Simulation summary

Within HSE06 ΔSCF on r2SCAN geometries, an O atom (neighbours Ga at 1.90 Å (which has 4 O), In at 2.10 Å (4 O), In at 2.11 Å (4 O); 2.5 Å from the defect) at an O vacancy holding one H (charge +1; as H on metal; the missing O was bonded to 2 In and 1 Ga; nearest metals Ga at 1.9 Å, In at 2.1 Å, In at 2.5 Å, Ga at 3.3 Å and In at 3.7 Å) in amorphous InGaZnO4 of low density (4.75 g/cm³) (remark: not checked against measurements; a learned potential made the glass; without the cell's charged background, about 0.2 eV higher per unit of positive charge) is found to have a ΔBE(O 1s) relative to the O mean in the defect-free film of 0.64 eV.
F on O's site next to interstitial H in α-Al2O3 (space group R-3c) (charge 0, atom: O with 4 Al at 1.89 to 2.02 Å, 2.6 Å from the defect) was studied in PBEsol ΔSCF on r2SCAN geometries (remark: such values missed their lab check), where its E<sub>B</sub>(O 1s) − E<sub>B</sub>(O 1s, perfect crystal) equals 0.21 eV.